Simulation summary

Crystal	Symmetry	Theory	Result
cubic ordered ZnTe₀.₂₅Se₀.₇₅	P4̄3m	HSE06@PBE	calculated maximum bandgap in the neighbourhood of the Fermi energy 1.958 eV; calculated energy gap between occupied and unoccupied states 1.958 eV
cubic Sr₂TiSnO₆	Fm3̄m	DFT-PBE	heat of formation -2.67 eV atom⁻¹